DFT results

Formula & Symmetry & Theory & Remark & Bulk over shear modulus & Longitudinal sound speed [km/s] & Transverse sound speed [km/s] & Mean sound speed [km/s] & Debye temperature [K] & Minimum lattice thermal conductivity [W/(m K)] & lab value \\
\hline
CeNi2 & Fd-3m & r2SCAN & metallic, and in good metals electrons carry most of the heat & 3.04 & 4.51 & 2.16 & 2.43 & 293 & 0.81 & Debye temperature 227 K \\
hexagonal HoOs$_2$ & No. 194 & r2SCAN & metallic, and in good metals electrons carry most of the heat & 4.66 & 4.17 & 1.70 & 1.93 & 220 & 0.62 & - \\
orthorhombic YNbPd$_2$Sn$_2$ & No. 31 & r2SCAN & - & 2.17 & 4.82 & 2.58 & 2.88 & 307 & 0.71 & - \\
La6RhGe2 & P-62m & r2SCAN & metallic, and in good metals electrons carry most of the heat & 2.88 & 3.37 & 1.64 & 1.84 & 179 & 0.39 & - \\
CrSn(PO4)2 & P21/m & r²SCAN+U & - & 1.19 & 4.72 & 2.97 & 3.27 & 421 & 1.1 & - \\
monoclinic LaY$_5$P$_6$ & No. 12 & r2SCAN & metallic, and in good metals electrons carry most of the heat & 1.45 & 6.10 & 3.66 & 4.05 & 419 & 0.90 & - \\
tetragonal Sc$_2$RuGa$_8$ & No. 123 & r2SCAN & metallic, and in good metals electrons carry most of the heat & 1.83 & 4.94 & 2.78 & 3.09 & 359 & 0.89 & - \\
monoclinic MgIrP & No. 14 & r2SCAN & metallic, and in good metals electrons carry most of the heat & 1.91 & 4.78 & 2.66 & 2.96 & 354 & 0.91 & - \\